Simulation summary

## NbPt₂ (Immm, no. 71), on the lattice of VPt2
PBEsol results
lowest optical phonon at the zone centre (negative if imaginary): 134.9 cm⁻¹

## BC₃Ti₆ (Amm2, no. 38)
PET-OMat-S (machine-learned potential) results
lowest optical phonon at the zone centre (negative if imaginary): 215.7 cm⁻¹